DFT results

- SiH3OC(CH3)(CHC(CH3)(O))* → SiH2OC(CH3)(CHC(CH3)(O))* + H* on Rh(211): harmonic transition-state theory on optB88-vdW//rev-vdW-DF2 (remark: the same calculation in rev-vdW-DF2 missed its lab check on barriers; a lower, chelated state may have been missed; it probably has a faster way to split; the saddle is mainly another motion than the bond's breaking) lg(k_fwd/s⁻¹) at 200 °C 11.9, lg(k_fwd/s⁻¹) at 300 °C 12.1, lg(k_fwd/s⁻¹) at 400 °C 12.2
- substrate-free Hf0.5Zr0.5O2 film with a thickness of 6 cation layers, cut parallel to the (001) plane of the polar Pca21 crystal, polar axis c, Hf and Zr in alternate planes, 1×2 cell, with 2 × (OH⁻ added on the positive face and H⁺ added on the negative face), doped with 1 Ti for Hf per 53 Å² cell, dopants in the outermost cation layer at the polarization's negative face: r2SCAN+rVV10 (remark: this method missed its lab check) Ti seg. energy vs. mid-film position (favorable when negative) -0.623 eV per Ti
- clean InN(0001)-(2×2) surface with In adatoms, neutral C atom on N's site, slab model with a 1.30 nm² lateral cell: r2SCAN+rVV10 (remark: the polar slab has an unscreened field) average bond distance ⟨r⟩ to the surrounding host atoms for C in the second atomic plane 2.17 angstrom, mean bond length ⟨d(C–host)⟩ for C at a site in the 6th atomic layer 2.15 angstrom
- Ir3Si4 in Pnma: optB88-vdW//rev-vdW-DF2 (remark: not checked against measurements) formation free energy at 200 °C including harmonic vibrational contributions -0.565 eV per atom, formation free energy at 300 °C including harmonic vibrational contributions -0.564 eV per atom, formation free energy at 400 °C including harmonic vibrational contributions -0.564 eV per atom
- short-circuited W(110)/Pca2_1-Hf0.5Zr0.5O2(001)/W(110) heterostructure, 8 cation planes thick, ordered alloy, bcc W strained to fit the film, abrupt single-domain model, polarization counted from cubic fluorite, with 1 O removed for each outermost cation at its top interface, polarized toward the top interface, at the interface that the polarization points away from: r2SCAN+rVV10 (remark: not checked against measurements) 2D density of Hf(film)···W(electrode) close contacts 15.1 per nm², minimum d(Hf–W) across the interface (film Hf, electrode W) 2.92 angstrom, mean contact distance d(Hf_film–W_electrode) 3.49 angstrom
- β-phase Ga2O3 (C2/m) at a doping level of 1.6×10²¹ cm⁻³ (Ta substituting for 4.17% of the Ga atoms), uncharged dopants in a regular array, each next to 6 oxygen atoms, r2SCAN lattice as before doping, SOC ignored: HSE06 on r2SCAN geometries (remark: not checked against measurements) cell volume times rms matrix element of the dopant potential between conduction states separated by 0.67 Å⁻¹ and lying 1.21 eV from the band edge 19 eV Å³
- Al2Cu in I4/mcm, oxygen trapped by the copper vacancy, O uptake from H2O with H2 evolution, at a site bordered by 4 Al, counting the cost of creating the vacancy by moving one Cu to its elemental phase: r2SCAN+rVV10 on rescaled r2SCAN geometries (remark: not checked against measurements) dissolution energy neglecting zero-point vibrations -0.58 eV, solution energy E_sol with r²SCAN ZPE -0.81 eV
- fourth transition state in the aqueous cleavage of the Si-N bond of Si(NH2)2F-NHSiH3 (a cluster model of silicon nitride) by H3PO4 with H3O⁺, 3 further explicit waters, etchant at 1 mol/L, its parts already together, associative path; at this point: H transfer: B3LYP-D4/C-PCM length of the Si–N bond to the leaving group 1.845 angstrom, imaginary frequency magnitude 359 cm^-1
- Ir atom occupying an Ta site in amorphous TaC, mean value over the sites sampled: DFT (r2SCAN) (remark: not checked against measurements; a learned potential made the glass; some hops don't start from their lowest state; sites were chosen for an easy hop of the host's atom) migration barrier into a neighboring Ta vacancy 0.66 eV
- hydroxylated α-cristobalite SiO2(101) (single silanols, 4.9 OH/nm²), Hf atom (in a molecule with no bond to the surface; bonded to 3 N and 5 C) of intact adsorbed HfCp(NMe2)3, 0.61 nm⁻² coverage: HSE06 ΔSCF on r2SCAN+rVV10 geometries (remark: its lab check passed, but had no case like this; its calibration, in a metal, may not carry over; less sure for a transition metal in a compound) Hf 4f7/2 core-level binding energy (CLBE, from the surface's pre-adsorption vacuum level, aligned to one measured peak) 21.14 eV
- reaction Ir(MeCp)(chd)* → Ir(cyclo[CH2CHCHCHCHCH])(MeCp)* + H* on Ir(211), chd: 1,3-cyclohexadiene: r2SCAN+rVV10//rev-vdW-DF2 (remark: the same calculation in rev-vdW-DF2 missed its lab check; DFT didn't follow the whole path) activation energy from the adsorbed reactant 1.00 eV, TS energy vs. gas-phase reactant -4.58 eV
- wurtzite ZnO with uncompensated vacancies on 2.08% of the O sites, stress-free, Zn48O47 cell: r2SCAN+rVV10 mass density ρ 5.803 g/cm3, ω_eff,⊥ of the polar phonons (⊥ c) 397 cm^-1, effective polar phonon frequency for E ∥ c 380 cm^-1
- F-43m InP with [Cd_In] = 1.2×10²¹ cm⁻³ (6.25% of In sites), without spin-orbit coupling, r2SCAN+rVV10 cell size and shape kept as before doping, periodically spaced neutral dopants: HSE06 on r2SCAN geometries (remark: not checked against measurements) free-hole density normalized to the dopant density (p/N_dop) 1, theoretical undoped host band gap 1.389 eV
- the first intermediate in the aqueous cleavage of the Ga-As bond of Ga(OH)2(H2O)-AsH2 (a cluster model of GaAs) by H3PO4, 4 further explicit waters, etchant at 1 mol/L, a path on which the metal first binds the new group; at this point: with the bond whole and a new group other than water on the metal: B3LYP-D4/C-PCM length of the Ga–As bond to the leaving group 2.418 angstrom
- rutile O2Sn, point defect O_i, most stable geometry for each charge state: hybrid DFT (HSE06) (remark: not checked against measurements) transition level ε(1+/0) measured from the VBM 0.91 eV, linear pressure coefficient of ε(+1/0) − E_VBM -17 meV/GPa, rate of change with pressure of E_C − E_T for the (+1/0) level 72 meV/GPa
- the gas-phase ion-pair formation e⁻ + CClI → CCl⁺ + I⁻ + e⁻: PBE0-D3(BJ)//ωB97X-D3(BJ) (remark: not checked against measurements) thermochemical threshold at 0 K 8.11 eV